Computed values

| Compound | Symmetry | Case | Theory | Remark | Result |
|---|---|---|---|---|---|
| VFeSb | P-3m1 | - | r2SCAN | - | plasma frequency 2.06 eV; r.m.s. Fermi speed 3.08 ×10⁵ m/s; figure of merit ρ0λ 36.5 ×10⁻¹⁶ Ω m²; min. plasma freq. 2.02 eV; Drude plasma energy (maximum over directions) 2.08 eV; resistivity scaling figure of merit ρλ for the best axis 35.7 ×10⁻¹⁶ Ω m² |
| Y4N2S3 | #58 | fluorine atom occupying a sulfur lattice site, 4g position, fractional coordinates 0.3, 0.8, 0, growth environment where the defect forms most readily | r2SCAN with HSE06 band edges | further charges may be stable | midgap formation energy 0.19 eV |
| Th3SnN3 | #12 | - | r2SCAN | - | electronic density of states N(EF) with SO coupling 0.16 per eV per atom |
| K4Ce3DyS8 | R-3m | - | r2SCAN+rVV10 shifted to the HSE06 gap | 4f levels left out | E_onset (direct absorption, α = 1/μm) 2.96 eV; calculated absorption onset energy minus bandgap 0.09 eV; E_onset (direct absorption, α = 10/μm) 5.43 eV; linear absorption coefficient (direct transitions, 589 nm) 0.00 per μm; ideal solar cell efficiency for a 0.5 μm thick absorber with direct absorption only 4.6 % |